Simulation summary

1. TiS2 (C2/m): r²SCAN+rVV10 density of states within about 0.4 eV of the Fermi energy 0.157 states/eV per atom